First-principles data

According to DFT-PBEsol, Ca2Zn4AlSi3 (C222) has an enthalpy of formation of -0.26 eV atom⁻¹.